First-principles data

formula; space group; system; theory; remark; result
SiGe₅N₈; Pm; -1.5% biaxial strain in the (001) plane; r²SCAN; doubtful; hole mass (harmonic mean over directions) 3.797 m_e
BaCaTi₂O₆; P4mm; -1.5% biaxial strain in the (001) plane; GGA-PBE; doubtful; hole mass (harmonic mean over directions) 1.575 m_e
Mg₂HgSeTe₂; I-4m2; -; TASK; -; hole mass (harmonic mean over directions) 0.421 m_e
CdZnNbVO7; P1; -2% biaxial strain in the (001) plane; r2SCAN+rVV10; -; hole mass (harmonic mean over directions) 2.541 m_e
MgCd₂Zn₃O₆; C222; -1% biaxial strain in the (010) plane; GGA-PBE; -; "hole mass (harmonic mean over directions) 0.362 m_e; energy relative to the unstrained cell 0.832 meV/atom; mean in-plane stress, positive in tension -0.834 GPa"
GeSi3O8; C2; -0.8% uniaxial strain along [100]; GGA-PBEsol; -; hole mass (harmonic mean over directions) 2.419 m_e
MgZnO₂; Cm; -; r²SCAN; doubtful; hole mass (harmonic mean over directions) 1.166 m_e
W4Se5Te3; Cm; -0.75% uniaxial strain along [001]; PBE+D3(BJ); -; "hole mass (harmonic mean over directions) 1.052 m_e; energy relative to the unstrained cell 0.640 meV/atom; uniaxial stress, positive in tension -1.277 GPa"